Simulation summary

Crystal	Case	Method	Remark	Smallest pseudocubic lattice constant [angstrom]	Intermediate pseudocubic lattice parameter [angstrom]	Longest pseudocubic lattice constant [angstrom]
titanium-doped ZrO$_{2}$ in the polar Pca2_1 phase, Ti on 12.5% of cation sites	epitaxially strained to the (111) plane of the polar phase at 0% biaxial strain, in its own lowest-energy orientation, single Zr$_{28}$Ti$_{4}$O$_{64}$ SQS	r2SCAN+rVV10	not checked against measurements	5.008	5.054	5.267
(Mg, Nb)-codoped t-ZrO$_{2}$ (P42/nmc) with dopants on 6.25% and 12.5% of cation sites, respectively	fully relaxed, single Zr$_{26}$Nb$_{4}$Mg$_{2}$O$_{64}$ SQS	r2SCAN+rVV10	not checked against measurements	5.054	5.064	5.209